At the hybrid DFT (HSE06) level, the S_Cl defect in cubic Fr2PtCl6 in Fm-3m (1 of 24 replaced) shows a calculated HOMO-LUMO gap of 1.863 eV, a net spin magnetisation per cell of 1 Bohr magnetons and a highest spin moment of any atom of 0.527 Bohr magnetons.

According to hybrid DFT (HSE06), vanadium incorporated on the Ti sublattice in tetragonal BaTiN2 in P4/nmm (1 of 8 replaced) has a calculated HOMO-LUMO gap of 1.286 eV, a net spin magnetisation per cell of 1 Bohr magnetons and a highest spin moment of any atom of 0.758 Bohr magnetons.

At the hybrid DFT (HSE06) level, the P_S defect (6-fold site) in tetragonal Mg6ZrS8 in I4/mmm (1 of 16 replaced) shows a calculated HOMO-LUMO gap of 0.000 eV.

At the DFT (r2SCAN) level, the neutral Va_O defect (site 2 of 4) in monoclinic Al2V2O7 in C2/c (44 atoms per supercell) shows a calculated HOMO-LUMO gap of 0.189 eV.

According to r2SCAN+D3(BJ), the neutral v_Pt defect (site 2 of 3) in monoclinic TiPt3SSe7 in Cm (24 atoms per supercell) has a calculated HOMO-LUMO gap of 0.000 eV.

According to r2SCAN+D3(BJ), Ge substituting for Al (site 2 of 3) in Ga2Al3N2P3 in P1 (1 in 9) has a calculated HOMO-LUMO gap of 0.000 eV.

According to PBE0, Mg substituting for In in InGaAl2N4 in P-42c (1 in 4) has a calculated HOMO-LUMO gap of 0.000 eV, a net spin magnetisation per cell of 1 Bohr magnetons and a highest spin moment of any atom of 0.215 Bohr magnetons.

At the DFT (PBEsol) level, FePSe in P21/c (remark: doubtful: the cells may differ in a second way, such as a distortion that only some of them made, so their differences needn't come from the stated change) shows a calculated HOMO-LUMO gap of 0.264 eV.

According to GAM, the neutral Ba_i defect in tetragonal Ba3NiN2O in P4/mmm (28 atoms per supercell) has a calculated HOMO-LUMO gap of 0.017 eV.

According to DFT (PBEsol), Sn substituting for Ga in GaAl3P3Sb in P3m1 (1 in 4) has a calculated HOMO-LUMO gap of 0.000 eV.

According to GFN1-xTB (tight binding), the neutral v_Sn defect in orthorhombic ordered Sn0.125Ge0.625Si0.25 in Pmm2 (32 atoms per supercell) has a calculated HOMO-LUMO gap of 0.000 eV.

According to DFT (PBEsol), the Fe_Cd defect in orthorhombic CdP2 (1 of 8 replaced) has a calculated HOMO-LUMO gap of 0.106 eV.